First-principles data

- a-Si3N4 with 4.3 NH2/nm² and 4.3 NH/nm², Al atom (bonded to 3 C, and to N of the surface) of intact adsorbed AlMe3, surface coverage 0.86 nm⁻²: r²SCAN+rVV10 (remark: one small patch, and a learned potential made the glass; the surface is metastable, as it has a lower form) length of the shortest aluminum–carbon bond 1.98 Å, longest Al-C bond distance 1.99 Å, distance from adsorbate Al to the bonded surface N atom 2.04 Å, height relative to the topmost heavy atom of the surface before adsorption 0.6 Å
- clean (111) surface of iridium, Al atom (bonded to 2 C and Cl, and to 3 Ir of the surface) of intact adsorbed AlMe2Cl, surface coverage 0.98 nm⁻²: r²SCAN+rVV10 (remark: partly dissociated, with a bond stretched by over 18%) length of the shortest aluminum–carbon bond 1.94 Å, longest Al-C bond distance 2.30 Å, Al–Cl bond length 2.27 Å, minimum Al–Ir bond distance to the substrate 2.46 Å, maximum Al–Ir bond distance to the substrate 2.94 Å, height relative to the topmost heavy atom of the surface before adsorption 2.1 Å
- OH-terminated amorphous InGaZnO4 (6.9 OH nm⁻²), Al atom (bonded to 3 C, and to O of the surface) of intact adsorbed AlEt3, surface coverage 0.86 nm⁻²: r²SCAN+rVV10 (remark: one small patch, and a learned potential made the glass; the surface is metastable, as it has a lower form; at best metastable, as a reacted form is lower) length of the shortest aluminum–carbon bond 1.99 Å, longest Al-C bond distance 2.01 Å, distance from adsorbate Al to the bonded surface O atom 1.90 Å, height relative to the topmost heavy atom of the surface before adsorption 1.5 Å